Computed values

- monoclinic Na2ScSbSeS3 (space group Pm, No. 6): HSE (remark: doubtful: it includes the strain energy of another functional's geometry) alloy formation enthalpy from the P2/m parent compounds Na2ScSbSe4 and Na2ScSbS4 7.083 meV/atom